DFT results

La2NiS4 in Fmmm
functional: HSE06
mean atomic volume: 21.6 Å3/atom